Calculated properties

crystal & case & functional & remark & result \\
\hline
the reaction CH3N(CH2)CH3* → CH3N(CH)CH3* + H* on Al/Ru-terminated RuAl(110) & - & rev-vdW-DF2 & not checked against measurements & reaction energy relative to isolated adsorbed species, without coadsorbate interactions -0.35 eV \\
amorphous Al₂O₃ with a surface F coverage of 7.2 nm⁻² & etch step HCl(g) → Cl (on 1 Al) + H (on 1 O), with the surface's O-Al and O-Al parted (HCl splitting its H-Cl bond, starting over Al and O), simulation box with 1.11 nm² in-plane area & HSE06-D3(BJ)//r2SCAN+rVV10 & not checked against measurements; a surface atom is also pulled from its site; one patch of a glass that a learned potential made; the surface is metastable, as it has a lower form & reaction energy from separated reactants to product -1.14 eV \\
HfH(NH)F* → HfHF* + NH* on Hf/N-terminated HfN(100) & - & RPBE//rev-vdW-DF2 & this method puts whole depositions too far uphill & reaction energy relative to isolated adsorbed species, without coadsorbate interactions 1.86 eV \\
acac* + H₂O* → Hacac* + OH* on Rh(100) & Hacac: acetylacetone (enol), acac: acetylacetonate & rev-vdW-DF2 & not checked against measurements & reaction energy relative to isolated adsorbed species, without coadsorbate interactions -0.34 eV \\
CH₂CHCH* → CHCHCH* + H* step on the (001) face of Al/Cu-terminated η2-CuAl, indexed with b < c < a & - & rev-vdW-DF2 & not checked against measurements & reaction energy relative to isolated adsorbed species, without coadsorbate interactions 0.33 eV \\
reaction Pt(CH₂CHCH₂)* + O* → Pt(CH₂CHCH)* + OH* on the Pt(111) surface & - & rev-vdW-DF2 & this method puts whole depositions too far uphill & reaction energy relative to isolated adsorbed species, without coadsorbate interactions 0.26 eV \\
SiH₂I(ads) → SiHI(ads) + H(ads) on CoSi₂(110) with mixed Co/Si termination & - & RPBE//rev-vdW-DF2 & not checked against measurements & reaction energy relative to isolated adsorbed species, without coadsorbate interactions 0.12 eV \\
*CF₂ → *CF + *F over Ir(100) & - & optB88-vdW//rev-vdW-DF2 & not checked against measurements & reaction energy relative to isolated adsorbed species, without coadsorbate interactions -0.62 eV \\